Computed values

We ran r2SCAN+U on Fr2RbV3F12 (space group R-3) (remark: has imaginary modes; without LO-TO splitting) and found that its highest-frequency Γ mode without LO–TO splitting is 580 cm-1.

When free carriers (electrons) in CaSrO2 (space group P4/mmm) is calculated with HSE06+SOC, the maximum PF/τ at 300 K is 11 ×10¹⁰ W/(m K² s), the maximum PF/τ at 600 K is 31 ×10¹⁰ W/(m K² s) and the maximum PF/τ at 900 K is 56 ×10¹⁰ W/(m K² s).